DFT results

monoclinic CrPSe3S [C2/m] by r²SCAN+rVV10 -> square root of the per-axis mean-square displacement (MSD) of Cr at 298 K 0.098 angstrom, square root of the per-axis mean-square displacement (MSD) of P at 298 K 0.100 angstrom, square root of the per-axis mean-square displacement (MSD) of Se at 298 K 0.116 angstrom, square root of the per-axis mean-square displacement (MSD) of S at 298 K 0.103 angstrom
rhombohedral Ca3WO6 [R-3] by DFT (r2SCAN) -> square root of the per-axis mean-square displacement (MSD) of Ca at 298 K 0.077 angstrom, square root of the per-axis mean-square displacement (MSD) of W at 298 K 0.062 angstrom, square root of the per-axis mean-square displacement (MSD) of O at 298 K 0.083 angstrom
hexagonal U2OsAl3 [P6_3/mmc] by DFT (r2SCAN) -> square root of the per-axis mean-square displacement (MSD) of U at 298 K 0.073 angstrom, square root of the per-axis mean-square displacement (MSD) of Os at 298 K 0.068 angstrom, square root of the per-axis mean-square displacement (MSD) of Al at 298 K 0.075 angstrom
alpha-TiNBr [Pmmn] by r²SCAN+rVV10 -> square root of the per-axis mean-square displacement (MSD) of Ti at 298 K 0.081 angstrom, square root of the per-axis mean-square displacement (MSD) of N at 298 K 0.083 angstrom, square root of the per-axis mean-square displacement (MSD) of Br at 298 K 0.118 angstrom
rhombohedral YSc2AlS6 [R3] by DFT (r2SCAN) -> square root of the per-axis mean-square displacement (MSD) of Y at 298 K 0.089 angstrom, square root of the per-axis mean-square displacement (MSD) of Sc at 298 K 0.088 angstrom, square root of the per-axis mean-square displacement (MSD) of Al at 298 K 0.094 angstrom, square root of the per-axis mean-square displacement (MSD) of S at 298 K 0.091 angstrom
orthorhombic NaH2PO4·2H2O [P2_12_12_1] by DFT (r2SCAN) -> square root of the per-axis mean-square displacement (MSD) of Na at 298 K 0.140 angstrom, square root of the per-axis mean-square displacement (MSD) of H at 298 K 0.191 angstrom, square root of the per-axis mean-square displacement (MSD) of P at 298 K 0.111 angstrom, square root of the per-axis mean-square displacement (MSD) of O at 298 K 0.146 angstrom
hexagonal EuHgSn [P6_3mc] by DFT (r2SCAN) -> square root of the per-axis mean-square displacement (MSD) of Eu at 298 K 0.111 angstrom, square root of the per-axis mean-square displacement (MSD) of Hg at 298 K 0.125 angstrom, square root of the per-axis mean-square displacement (MSD) of Sn at 298 K 0.101 angstrom
orthorhombic MoFe2B4 [Immm] by DFT (r2SCAN) -> square root of the per-axis mean-square displacement (MSD) of Mo at 298 K 0.047 angstrom, square root of the per-axis mean-square displacement (MSD) of Fe at 298 K 0.057 angstrom, square root of the per-axis mean-square displacement (MSD) of B at 298 K 0.062 angstrom
hexagonal Ni2Mo3O8 [P6_3mc] by r²SCAN+U -> square root of the per-axis mean-square displacement (MSD) of Ni at 298 K 0.069 angstrom, square root of the per-axis mean-square displacement (MSD) of Mo at 298 K 0.055 angstrom, square root of the per-axis mean-square displacement (MSD) of O at 298 K 0.071 angstrom
Li2MnO2 [P-3m1] by r²SCAN+U -> square root of the per-axis mean-square displacement (MSD) of Li at 298 K 0.096 angstrom, square root of the per-axis mean-square displacement (MSD) of Mn at 298 K 0.080 angstrom, square root of the per-axis mean-square displacement (MSD) of O at 298 K 0.078 angstrom
PbIn2S4 [Pnma] by DFT (r2SCAN) -> square root of the per-axis mean-square displacement (MSD) of Pb at 298 K 0.138 angstrom, square root of the per-axis mean-square displacement (MSD) of In at 298 K 0.103 angstrom, square root of the per-axis mean-square displacement (MSD) of S at 298 K 0.099 angstrom
monoclinic Ir2O2F3 [C2/c] by DFT (r2SCAN) -> square root of the per-axis mean-square displacement (MSD) of Ir at 298 K 0.056 angstrom, square root of the per-axis mean-square displacement (MSD) of O at 298 K 0.078 angstrom, square root of the per-axis mean-square displacement (MSD) of F at 298 K 0.088 angstrom
skutterudite SrRu4Sb12 by DFT (r2SCAN) -> square root of the per-axis mean-square displacement (MSD) of Sr at 298 K 0.127 angstrom, square root of the per-axis mean-square displacement (MSD) of Ru at 298 K 0.068 angstrom, square root of the per-axis mean-square displacement (MSD) of Sb at 298 K 0.077 angstrom
inverse spinel CuFe2O4 [Imma] by r²SCAN+U -> square root of the per-axis mean-square displacement (MSD) of Cu at 298 K 0.073 angstrom, square root of the per-axis mean-square displacement (MSD) of Fe at 298 K 0.068 angstrom, square root of the per-axis mean-square displacement (MSD) of O at 298 K 0.076 angstrom
anti-K2NiF4-type Ca4Bi2O by r²SCAN+rVV10 -> square root of the per-axis mean-square displacement (MSD) of Ca at 298 K 0.109 angstrom, square root of the per-axis mean-square displacement (MSD) of Bi at 298 K 0.096 angstrom, square root of the per-axis mean-square displacement (MSD) of O at 298 K 0.170 angstrom
monoclinic Ba6PdS5 [C2/m] by r²SCAN+rVV10 -> square root of the per-axis mean-square displacement (MSD) of Ba at 298 K 0.104 angstrom, square root of the per-axis mean-square displacement (MSD) of Pd at 298 K 0.134 angstrom, square root of the per-axis mean-square displacement (MSD) of S at 298 K 0.108 angstrom
monoclinic YP5 [P2_1/m] by DFT (r2SCAN) -> square root of the per-axis mean-square displacement (MSD) of Y at 298 K 0.080 angstrom, square root of the per-axis mean-square displacement (MSD) of P at 298 K 0.084 angstrom
monoclinic Sr5CaSe6 [C2/m] by r²SCAN+rVV10 -> square root of the per-axis mean-square displacement (MSD) of Sr at 298 K 0.096 angstrom, square root of the per-axis mean-square displacement (MSD) of Ca at 298 K 0.103 angstrom, square root of the per-axis mean-square displacement (MSD) of Se at 298 K 0.095 angstrom
trigonal ZnS2O6F2 [P-3] by r²SCAN+rVV10 -> square root of the per-axis mean-square displacement (MSD) of Zn at 298 K 0.121 angstrom, square root of the per-axis mean-square displacement (MSD) of S at 298 K 0.113 angstrom, square root of the per-axis mean-square displacement (MSD) of O at 298 K 0.136 angstrom, square root of the per-axis mean-square displacement (MSD) of F at 298 K 0.154 angstrom
NdMg12 [I4/mmm] by DFT (r2SCAN) -> square root of the per-axis mean-square displacement (MSD) of Nd at 298 K 0.103 angstrom, square root of the per-axis mean-square displacement (MSD) of Mg at 298 K 0.120 angstrom
BaCu2O3 [Cmmm] by DFT (r2SCAN) -> square root of the per-axis mean-square displacement (MSD) of Ba at 298 K 0.086 angstrom, square root of the per-axis mean-square displacement (MSD) of Cu at 298 K 0.081 angstrom, square root of the per-axis mean-square displacement (MSD) of O at 298 K 0.098 angstrom
cubic Rb3SbS3 [P2_13] by r²SCAN+rVV10 -> square root of the per-axis mean-square displacement (MSD) of Rb at 298 K 0.167 angstrom, square root of the per-axis mean-square displacement (MSD) of Sb at 298 K 0.153 angstrom, square root of the per-axis mean-square displacement (MSD) of S at 298 K 0.159 angstrom
rhombohedral In6AsO12 [R-3] by DFT (r2SCAN) -> square root of the per-axis mean-square displacement (MSD) of In at 298 K 0.079 angstrom, square root of the per-axis mean-square displacement (MSD) of As at 298 K 0.065 angstrom, square root of the per-axis mean-square displacement (MSD) of O at 298 K 0.087 angstrom
orthorhombic TbNiIn2 [Cmcm] by DFT (r2SCAN) -> square root of the per-axis mean-square displacement (MSD) of Tb at 298 K 0.089 angstrom, square root of the per-axis mean-square displacement (MSD) of Ni at 298 K 0.090 angstrom, square root of the per-axis mean-square displacement (MSD) of In at 298 K 0.085 angstrom